First-principles data

According to DFT-r2SCAN, orthorhombic CaHf4N6 (space group Cmcm, No. 63) has an average volume per atom of 12.7 Å^3/atom.

According to the study of a defect (r2SCAN, against HSE06's band edges, with one trapped carrier's self-interaction removed), a Ca-on-Sc substitution in B-type scandium(III) oxide (space group C2/m, No. 12) has a defect formation enthalpy at mid-gap E_F under the growth conditions most favourable to the defect of 0.28 eV.

According to DFT-r2SCAN, the (301) surface of ScPd4Au4 (space group I4/mmm) has an E_surf of 1.27 J/m^2.

According to r2SCAN+rVV10, monoclinic BiIn3S6 (10-1) (space group P21/m, No. 11) has an E_surf of 0.43 J/m^2.

At the DFT-r2SCAN level, tetragonal ScPd5Sn (space group P4/mmm, No. 123) shows an average volume per atom of 17.1 Å^3/atom.

At the vdW-DF-cx level, rhombohedral Sn5Te6 (space group R-3m, No. 166) shows an exfoliation energy per unit area of 26.5 meV/Å², a depth of the highest occupied state below the vacuum level in an isolated layer of 5.006 eV, a net magnetic moment per unit area of a freestanding monolayer of 0 μB per nm², a calculated E_g(monolayer) − E_g(bulk) of 0.00 eV and a work function difference ΔΦ between the two faces of a free-standing layer of 0.00 eV.

At the DFT-r2SCAN level, rhombohedral Zr3NbC4 (space group R-3m, No. 166) shows an equilibrium crystal shape (ECS) elongation of 1, an ECS flatness of 1, a weighted surface energy of the Wulff shape of 1.583 J/m^2, a formation energy of a 5 nm nanoparticle of -0.737 eV per atom and a Wadell sphericity of the Wulff polyhedron of 0.81.

According to DFT-r2SCAN, tetragonal LaFeGeH (space group P4/nmm, No. 129) has a calculated energy gap of 0.00 eV.